Calculated properties

With transition-state theory on rev-vdW-DF2//r2SCAN+rVV10, we obtain for the reaction C2H5S2* → C2H5S* + S* at a full inhibitor layer of 1,2-ethanedithiol (bound by ethanedithiol → C2H5S2* + ½ H2; 3.4 per nm²) on bare W(110) (1.48 nm² cell) (remark: r2SCAN+rVV10 missed its lab check on layers' densities and losses; the products may lie far above their lowest places; with estimated vibrations) a log10 of the back-reaction rate constant in s⁻¹ at 250 °C of 4.0. With transition-state theory on optB88-vdW//r2SCAN+rVV10, we obtain for the reaction O-H* + MoCl5 → O-MoCl4* + HCl on monoclinic HfO$_{2}$(001) after amination to coverages of 3.8 nm⁻² bridging NH$_{2}$ and 3.8 nm⁻² bridging OH (in-plane cell area 1.06 nm², pressure of the gas 10 Pa) (remark: r2SCAN+rVV10 missed its lab check on sticking probabilities; the slab has a lower form; with estimated vibrations) a log10 of the back-reaction rate constant in s⁻¹ at 250 °C of 10.2 and a log10 of the reaction probability at 250 °C of 0.0. With transition-state theory on rev-vdW-DF2//r2SCAN+rVV10, we obtain for the reaction PC4H11O3* + PC4H10O3* → P2C8H19O5* + H2O* at a full inhibitor layer of butylphosphonic acid (bound by BuPO3H2 → PC4H10O3* + ½ H2; 5.7 per nm²) on Ru(0001) (clean surface) (1.57 nm² surface unit cell) (remark: r2SCAN+rVV10 missed its lab check on layers' densities and losses; a lower path may exist; other bonds change too; the products may lie far above their lowest places; with estimated vibrations) a log10 of the back-reaction rate constant in s⁻¹ at 250 °C of 6.8. Calculations on the reaction [C7H8N]* + MoCl5 → Cl* + [C7H8N]MoCl4* at a full inhibitor layer of p-toluidine (bound by toluidine → C7H8N* + ½ H2; 5.6 per nm²), less one molecule per cell, on bare TiN(100) (1.78 nm² cell, gas at 10 Pa) with transition-state theory on rev-vdW-DF2//r2SCAN+rVV10 (remark: not checked against measurements; each molecule is taken to wait as the bound ion; from a constrained structure, not a true saddle; in the adsorbed product the ligand only bridges to the surface; the top may be a constrained point on the way into the layer; the top of the way in, as none of the reaction's own was located; with estimated vibrations) yield a log10 of the back-reaction rate constant in s⁻¹ at 400 °C of 1.6. With transition-state theory on optB88-vdW//r2SCAN+rVV10, we obtain for the reaction C5H14NSi* → CH3* + C4H11NSi* at a full inhibitor layer of (dimethylamino)trimethylsilane (bound by SiMe3(NMe2) → SiC5H14N* + H*; 2.7 per nm²) on clean (111) face of CoSi$_{2}$ exposing a Si-Co-Si triple layer (1.10 nm² surface unit cell) (remark: r2SCAN+rVV10 missed its lab check on layers' densities and losses; the products may lie far above their lowest places; with estimated vibrations) a log10 of the back-reaction rate constant in s⁻¹ at 250 °C of -7.6. Calculations on the reaction HfCl4 → HfCl4 (which only trades Cl with the surface, and is left with no bond to it) on β-Si3N4(0001) with 6.0 Cl and 6.0 NH per nm² (1.50 nm² cell, gas at 10 Pa) with transition-state theory on HSE06-D3(BJ)//r2SCAN+rVV10 (remark: r2SCAN+rVV10 missed its lab check on sticking probabilities; a product has no bond to the surface, and might desorb) yield a log10 of the back-reaction rate constant in s⁻¹ at 250 °C of -4.4. With transition-state theory on rev-vdW-DF2//r2SCAN+rVV10, we obtain for the reaction O-H* + HfCp(NMe2)3 → O-Hf(C5H5)(NMe2)2* + HNMe2 (HfCp(NMe2)3 = (cyclopentadienyl)tris(dimethylamido)hafnium) on OH- and H-passivated Si(100)-(2×1) with one of each on every dimer and the OH groups lined up on a single side of the row (in-plane cell area 1.18 nm², pressure of the gas 10 Pa) (remark: this method missed its lab check on sticking probabilities) a log10 of the back-reaction rate constant in s⁻¹ at 250 °C of 8.5 and a log10 of the reaction probability at 250 °C of 0.0. With transition-state theory on optB88-vdW//r2SCAN+rVV10, we obtain for the reaction Ru(acac)3 → C15H20O6Ru* + H* (by C-H scission; Ru(acac)3 = tris(acetylacetonato)ruthenium) on Pt(111) (clean surface) (in-plane cell area 1.67 nm², pressure of the gas 10 Pa) (remark: r2SCAN+rVV10 missed its lab check on sticking probabilities) a log10 of the back-reaction rate constant in s⁻¹ at 250 °C of -0.2. Calculations on the reaction Ru(tmm)(CO)3 → C7H5O3Ru* + H* (by C-H scission; Ru(tmm)(CO)3 = tricarbonyl(trimethylenemethane)ruthenium) on Cu(110) (clean surface) (in-plane cell area 1.08 nm², pressure of the gas 10 Pa) with transition-state theory on r2SCAN+rVV10 (remark: this method missed its lab check on sticking probabilities; a higher saddle may lie on the way; with estimated vibrations) yield a log10 of the back-reaction rate constant in s⁻¹ at 250 °C of 9.0 and a log10 of the reaction probability at 250 °C of 0.0. With transition-state theory on optB88-vdW//r2SCAN+rVV10, we obtain for the reaction Ta(NtBu)(NMe2)3 → C10H26N4Ta* + H* (by C-H scission; Ta(NtBu)(NMe2)3 = (tert-butylimido)tris(dimethylamido)tantalum) at a full inhibitor layer of (dimethylamino)trimethylsilane (bound by SiMe3(NMe2) → SiC5H14N* + ½ H2; 2.0 per nm²) on Mo(110) (clean surface) (in-plane cell area 1.54 nm², pressure of the gas 10 Pa) (remark: not checked against measurements; a product has no bond to the surface, and might desorb; with estimated vibrations) a log10 of the back-reaction rate constant in s⁻¹ at 250 °C of 7.2. With transition-state theory on r2SCAN+rVV10, we obtain for the reaction O-H* + MoO2(acac)2 → O-MoO2(acac)* + Hacac (MoO2(acac)2 = bis(acetylacetonato)dioxomolybdenum) at a full inhibitor layer of (dimethylamino)trimethylsilane (bound by SiMe3(NMe2) + H* → SiC3H9* + C2H7N; 2.7 per nm²), less one molecule per cell, on amorphous Al$_{2}$O$_{3}$ surface with an OH density of 7.2 nm⁻² (in-plane cell area 1.11 nm², pressure of the gas 10 Pa) (remark: not checked against measurements; one patch of a glass that a learned potential made; the slab has a lower form; with estimated vibrations) a log10 of the back-reaction rate constant in s⁻¹ at 250 °C of 2.6, a k$_{B}$ T² d ln k$_{des}$/dT for the gaseous product at 250 °C of 0.66 eV, a lg(A/s⁻¹), desorption of the gaseous product, T = 250 °C of 17.9, a log10 k$_{des}$ (k$_{des}$ in s⁻¹) for the gaseous product at 250 °C of 11.6 and a log10 of the reaction probability at 250 °C of -2.6. With transition-state theory on HSE06-D3(BJ)//r2SCAN+rVV10, we obtain for the reaction [C4H9O3P]H* + MoCl5 → [C4H9O3P]MoCl4* + HCl at a full inhibitor layer of butylphosphonic acid (bound by BuPO3H2 → PC4H10O3* + H*; 2.8 per nm²) on wz-CoO(0001) with 5.7 bridging OH nm⁻², as a model of the native oxide on cobalt (in-plane cell area 1.40 nm², pressure of the gas 10 Pa) (remark: not checked against measurements; a chelated product may be lower; an unconfirmed saddle; its electronic state is in doubt; with estimated vibrations) a log10 of the back-reaction rate constant in s⁻¹ at 400 °C of 12.5. Calculations on the reaction [C9H17N2]* + Ru(tmm)(CO)3 → [C9H17N2]Ru(tmm)(CO)2* + CO (Ru(tmm)(CO)3 = tricarbonyl(trimethylenemethane)ruthenium) at a full inhibitor layer of 1,3-diisopropylimidazol-2-ylidene (bound by IiPr + H* → C9H17N2*; 0.7 per nm²) on amorphous SiO$_{2}$ with a methylated surface, used as a model of SiOCH, having 2.8 Si-CH$_{3}$ and 1.4 OH per square nanometer (in-plane cell area 1.45 nm², pressure of the gas 10 Pa) with transition-state theory on rev-vdW-DF2//r2SCAN+rVV10 (remark: not checked against measurements; a higher saddle may lie on the way; a product has no bond to the surface, and might desorb; an upper limit; from a constrained structure, not a true saddle; one patch of a glass that a learned potential made; the slab may have a lower form; with estimated vibrations) yield a log10 of the back-reaction rate constant in s⁻¹ at 250 °C of 7.4. Calculations on the reaction O-H* + Hf(NEtMe)4 → O-Hf(NEtMe)3* + HNEtMe (Hf(NEtMe)4 = tetrakis(ethylmethylamido)hafnium) on Ru(0001) surface covered by disordered RuO$_{2}$ with 3.8 OH/nm² (Ru native-oxide model) (in-plane cell area 1.57 nm², pressure of the gas 10 Pa) with transition-state theory on r2SCAN+rVV10 (remark: this method missed its lab check on sticking probabilities; a lower path may exist; a lower, reacted state exists; a structure isn't fully relaxed; assumes that the by-product leaves before the product settles; its electronic state is in doubt; one patch of a glass that a learned potential made; with estimated vibrations) yield a log10 of the back-reaction rate constant in s⁻¹ at 250 °C of 7.6. Calculations on the reaction MoO2Cl2 → MoO2Cl* + Cl* at a full inhibitor layer of (dimethylamino)trimethylsilane (bound by SiMe3(NMe2) + H* → SiC3H9* + C2H7N; 2.8 per nm²) on hydroxylated w-ZnO(0001) with 5.6 bridging OH nm⁻² (in-plane cell area 1.44 nm², pressure of the gas 10 Pa) with transition-state theory on HSE06-D3(BJ)//r2SCAN+rVV10 (remark: not checked against measurements; a product has no bond to the surface, and might desorb; a surface atom is drawn up, over an unknown barrier; from a constrained structure, not a true saddle; the polar slab has an unscreened field; the top may be a constrained point on the way into the layer; with estimated vibrations) yield a log10 of the back-reaction rate constant in s⁻¹ at 400 °C of 4.2. Calculations on the reaction Ru(tmm)(CO)3 → RuC7H6O3* (in which the surface's O-H bond parts; Ru(tmm)(CO)3 = tricarbonyl(trimethylenemethane)ruthenium) at a full inhibitor layer of aniline (bound by aniline + OH* → C6H6N* + H2O; 3.3 per nm²), less one molecule per cell, on hydroxylated hexagonal La2O3(0001), with 10.0 OH per nm² (1.20 nm² cell, gas at 10 Pa) with transition-state theory on r2SCAN+rVV10 (remark: not checked against measurements; other bonds change too; the slab has a lower form; the surface has many forms, and lower ones may exist; with estimated vibrations) yield a log10 of the back-reaction rate constant in s⁻¹ at 250 °C of 5.3.